At the PBEsol level, the (110) PdAl$_{2}$ surface in #225 (10.4 Å thick film) shows a work function Φ of 4.55 eV.
According to HSE06, the (110) Au$_{5}$Zn$_{2}$ surface in #15 (9.1 Å thick film) has a work function Φ of 4.73 eV.
According to optB88-vdW, the (100) Ca$_{6}$AuAg surface in #139 (5.2 Å thick film) has a work function Φ of 2.79 eV.
According to HSE06, the (100) Fe$_{3}$PdNi$_{6}$ surface in #11 (12.6 Å thick film) has a work function Φ of 4.20 eV.
According to r2SCAN+D3(BJ)+SOC, the (110) AgCu$_{2}$Al surface in #99 (10.9 Å thick film) has a work function Φ of 4.67 eV.
According to HSE06, the (010) BaCuSn surface in #12 (8.7 Å thick film) has a work function Φ of 3.27 eV.
At the HSE06 level, the (0001) surface of GdCd3 in P63/mmc (7.4 Å film) shows a work function Φ of 3.71 eV.
According to r2SCAN, the (11-20) surface of Rh3Co4 in R3m (6.5 Å film) (remark: doubtful) has a work function Φ of 4.45 eV.
At the HSEsol level, the (110) La$_{5}$Ag$_{3}$ surface in #123 (10.6 Å thick film) shows a work function Φ of 2.93 eV.
At the PBEsol level, a (10$\bar{1}$1) thin film of BaGa$_{3}$ (around 7 angstroms thick, outermost gallium swapped out for tin) shows a work function Φ of 3.55 eV.
According to r2SCAN+D3(BJ), the (11$\bar{2}$0) SrMgGa$_{4}$ surface in #187 (11.0 Å thick film) has a work function Φ of 3.62 eV.
According to r2SCAN+SOC, the (100) surface of YIrSi3 in I4mm (4.2 Å film) has a work function Φ of 4.46 eV.
According to HSEsol+SOC, a (10$\bar{1}$0) thin film of AuGa (~10 Å thick) has a work function Φ of 4.28 eV.
At the r2SCAN+SOC level, the (100) AuSn$_{5}$Sb$_{4}$ surface in #139 (4.2 Å thick film) shows a work function Φ of 4.56 eV.
At the optB88-vdW level, the (100) Zr$_{2}$IrPtSi$_{2}$ surface in #31 (5.8 Å thick film) shows a work function Φ of 4.62 eV.
At the r2SCAN level, a (11$\bar{2}$0) thin film of LaFe$_{2}$Si (thickness ≈ 8 Å, indices referred to the ordered cell, Mn substituted for the outermost Fe) (remark: doubtful) shows a work function Φ of 3.77 eV.
According to AM05, the (110) NiAu$_{4}$ surface in #87 (13.4 Å thick film) has a work function Φ of 4.95 eV.
According to r2SCAN, the (100) VCoNi$_{2}$Si$_{5}$ surface in #44 (7.6 Å thick film) has a work function Φ of 4.75 eV.
According to rVV10, a free-standing 2D crystal of HfSeTe in #6 (number of layers: 1) has a work function Φ of 4.98 eV.
At the r2SCAN+SOC level, the (10$\bar{1}$0) MgZr$_{6}$Bi$_{2}$ surface in #189 (20.2 Å thick film) shows a work function Φ of 3.46 eV.
According to r2SCAN, the (101) YAg$_{8}$ surface in #139 (7.6 Å thick film) has a work function Φ of 3.97 eV.
According to HSE06, the (110) ScZr$_{4}$Cu surface in #123 (6.7 Å thick film) has a work function Φ of 3.39 eV.
According to r2SCAN+rVV10, the (11$\bar{2}$0) δ-Al$_{3}$Ni$_{2}$ surface (4.0 Å thick film) has a work function Φ of 4.69 eV.
According to r2SCAN, the (10$\bar{1}$0) RhCu$_{5}$ surface in #155 (7.6 Å thick film) has a work function Φ of 4.48 eV.
At the LDA level, the (11$\bar{2}$0) BaMnP$_{2}$S$_{8}$ surface in #147 (8.7 Å thick film) shows a work function Φ of 5.84 eV.
At the optB86b-vdW level, the (10$\bar{1}$0) MgCuP surface in #189 (21.7 Å thick film) (remark: doubtful) shows a work function Φ of 3.24 eV.
According to r2SCAN, a (10$\bar{1}$0) thin film of TaMoFe$_{4}$ (around 8 angstroms thick, outermost iron swapped out for manganese) (remark: doubtful) has a work function Φ of 4.37 eV.
At the HSE06 level, the (0001) Mg$_{3}$Pd$_{4}$Al$_{2}$ surface in #164 (8.4 Å thick film) shows a work function Φ of 3.27 eV.
At the PBEsol level, the (100) TaAl surface in #141 (9.8 Å thick film) shows a work function Φ of 4.56 eV.
At the r2SCAN level, the (100) perovskite NaOsO$_{3}$ surface (10.7 Å thick film) shows a work function Φ of 5.20 eV.
At the r2SCAN level, the (11-20) surface of Sc4InC2S in P-6m2 (6.7 Å film) shows a work function Φ of 3.10 eV.
According to r2SCAN, the (010) Y$_{5}$S$_{6}$ surface in #12 (5.8 Å thick film) has a work function Φ of 2.76 eV.